{"compound": "tetragonal AuPt3Zr2Hf2", "space_group": "I4mm, No. 107", "method": "r²SCAN+SOC", "enthalpy of formation [eV/atom]": -0.8}
{"compound": "monoclinic YLiI4", "space_group": "P2/m, No. 10", "method": "r²SCAN+D3(BJ)", "enthalpy of formation [eV/atom]": -1.8}